[rev-vdW-DF2//r2SCAN+rVV10] adatom-bearing Mo(110), reaction Mo(HCOO)2* + HCOOH(g) → Mo(HCOO)3* + 0.5 H2(g) at the added Mo atom (originally bonded to 4 Mo), 1.75 nm² cell (remark: not checked against measurements; a state may be metastable): reaction energy of the ligand's uptake = -1.60 eV
[ωB97M-V//ωB97X-D3(BJ)] gas-phase dissociation SnH3(SMe)⁺ → SnH2(SMe) + H⁺ (remark: not checked against measurements): dissociation energy at 0 K = 7.98 eV
[ωB97M-V//ωB97X-D3(BJ)] gas-phase dissociative electron attachment e⁻ + ZnMe(OtBu) → Zn(OtBu)⁻ + CH3 (remark: not checked against measurements): thermochemical threshold energy at 0 K = 1.55 eV
[PBE0-D3(BJ)/SMD//B3LYP-D4] aqueous cleavage of the Si-Si bond of SiH(NH2)2-SiH3 (a cluster model of silicon-rich nitride) by HF2⁻, 3 further explicit waters, etchant at 1 mol/L, associative path (remark: this method missed its lab check; probably overstates the barrier, as another protonated group would leave first): Gibbs energy barrier at 25 °C (largest rise from the reactants or any minimum reached first) = 65.2 kJ/mol, log10 of the Eyring rate per bond in s⁻¹ (25 °C, 1 mol/L of etchant) = 1.4
[DFT (r2SCAN)] Ga2O3 (amorphous), Ga atom (bonded to 5 O; 2.96 Å from the defect) at an O vacancy holding one H (charge +1; as H on metal; the missing O was bonded to 3 Ga; nearest metals Ga at 1.8 Å, Ga at 1.9 Å, Ga at 2.4 Å, Ga at 3.3 Å and Ga at 3.6 Å) (remark: not checked against measurements; a learned potential made the glass; without the cell's charged background, about 0.2 eV higher per unit of positive charge; with the core hole its sign may differ): initial-state Ga 1s binding-energy shift (relative to its element's mean in the defect-free film) = -0.17 eV, initial-state Ga 1s binding-energy shift (relative to the same atom without the defect) = 0.03 eV
[HSE06 on r2SCAN+rVV10 geometries] a free-standing (100) film of 3 cation layers cut from monoclinic (P21/c) ZrO2, bare (remark: not checked against measurements): surface energy (mean of both faces) = 1.99 J/m², energy relative to the bulk monoclinic (P21/c) phase = 1146.3 meV per cation, magnitude of the difference between its faces' vacuum levels = 1.24 eV
[DFT (r2SCAN)] non-crystalline In–Ga–Zn oxide with [In]:[Ga]:[Zn] = 2:3:1, H atom (of a hydroxyl; nearest O at 0.983 and 1.90 Å; its O has Ga at 1.91 Å (which has 4 O), Ga at 1.98 Å (5 O), In at 2.50 Å (6 O)) at interstitial H (charge +1; as a hydroxyl; nearest metals Ga at 2.4 Å, Ga at 2.5 Å, Ga at 2.8 Å, Ga at 2.8 Å and In at 3.2 Å) (remark: such values missed their lab check, which had only other elements; a learned potential made the glass): quadrupole coupling C_Q of ²H = 0.237 MHz, field-gradient asymmetry η = 0.09
[B2GP-PLYP-D3(BJ)//ωB97X-D3(BJ)] gaseous RhS2⁻, singlet, anion of: rhodium disulfide (remark: a ground state's spin is unsure; lacks the spin-orbit correction): electronic energy of the triplet relative to the singlet = 0.21 eV, electronic energy of the quintet relative to the singlet = 0.85 eV
[PBE0-D3(BJ)] gaseous Ca(OH)2: Ca-O distance (centre to ligand) = 2.023 Å, intrinsic atomic orbital charge on the central Ca = 1.91 e, Bader charge on the central Ca = 1.65 e
[r2SCAN+rVV10] fluorinated α-Al2O3(0001), θ(F) = 15.3 nm⁻², top Al atom (originally bonded to 3 O and 3 F) carrying 3 C2H5 (the surface has 3 F fewer), 1.37 nm² cell: Bader charge of the Al atom = 2.37 e, total Bader charge of the ligands = -2.29 e, outward displacement of the Al atom = 2.76 Å, length of the Al atom's shortest bond to the surface = 2.14 Å, number of the Al atom's remaining bonds to the surface = 1
[ωB97M-V//ωB97X-D3(BJ)] the gas-phase ion-pair formation e⁻ + AsH2(iPr) → AsH(iPr)⁺ (rearranged) + H⁻ + e⁻ (remark: not checked against measurements): thermochemical threshold energy at 0 K = 10.03 eV
[DFT (r2SCAN)] amorphous In-Ga-Zn oxide (In:Ga:Zn = 3:1:2), In atom (bonded to 6 O; to 7 O without the defect; 2.47 Å from the defect) at an O vacancy holding one H (charge +1; as H on metal; the missing O was bonded to 2 In, 1 Ga and 1 Zn; nearest metals Zn at 2.0 Å, In at 2.1 Å, Ga at 2.3 Å, In at 2.5 Å and Zn at 3.2 Å) (remark: such values missed their lab check, which had only other elements; a learned potential made the glass): quadrupole coupling C_Q of ¹¹⁵In = 236 MHz, field-gradient asymmetry η = 0.19
[ωB97M-V/SMD//B3LYP-D4 with no outer waters] aqueous conversion of [Hf(C2H4NO2)2(OH)2(H2O)] (pentagonal bipyramidal, singlet, ligand bound by 2 amine N and 2 carboxyl O) to [Hf(C2H4NO2)(C2H5NO2)(OH)3(H2O)] (capped octahedral, singlet, ligand bound by 1 amine N and 2 carboxyl O, protonated at amine N), balanced by liquid water; ligand, in any protonation state: glycinate (remark: not checked against measurements): standard Gibbs energy change at 25 °C = 20.3 kJ/mol
[hybrid DFT (HSE06)] alpha-GeSe, interstitial Mo atom (Mo_{i}) (remark: this charge state isn't settled): distance from the Mo atom to its nearest neighbour, Se (charge +3) = 2.54 Å, distance from the Mo atom to its nearest neighbour, Ge (charge +1) = 2.50 Å, distance from the Mo atom to its nearest neighbour, Ge (charge 0) = 2.54 Å, distance from the Mo atom to its nearest neighbour, Ge (charge -3) = 2.51 Å, distance from the Mo atom to its nearest neighbour, Ge (charge -4) = 2.50 Å
[scalar-relativistic r2SCAN] isolated neutral Li–Pb atom pair, lowest electronic state found, positive if the Pb end is positive: dipole moment (0.4 Å apart) = -0.51 D, dipole moment (0.45 Å apart) = -0.49 D, dipole moment (0.5 Å apart) = -0.57 D, dipole moment (0.6 Å apart) = -1.17 D, dipole moment (0.7 Å apart) = -2.17 D, dipole moment (0.8 Å apart) = -2.52 D
[rev-vdW-DF2//r2SCAN+rVV10] β-Si3N4(0001) surface with 6.0 OH groups and 6.0 NH groups per nm², etch step (*N)2(*NH)Si(OH) + HF(g) → (*N)(*NH)SiF(OH) + *NH (HF breaking the Si-N back bond (to *N), with a neighbouring group of the surface as the proton's relay), 1.50 nm² cell (remark: not checked against measurements; the surface is metastable, as it has a lower form): adsorption energy before reaction (negative if bound) = -0.54 eV, reaction energy (from the separated reactants to the product) = 0.26 eV, reaction energy (from the separated reactants to the product, at the best site found) = -0.20 eV